Calculations on Li2Cd3Cl8 in C2/m with r2SCAN+rVV10 yield a shear elastic modulus of 11 GPa and an E-modulus of 29 GPa.